According to B3LYP, cubic SrCl2 has a calculated least direct gap of 7.08 eV. In the lab, SrCl2 (Fm-3m) shows a band gap of 7.5 eV.
At the HSE06, corrected for spin-orbit coupling level, TeI4 (space group I41/amd) shows a calculated least direct gap of 2.30 eV.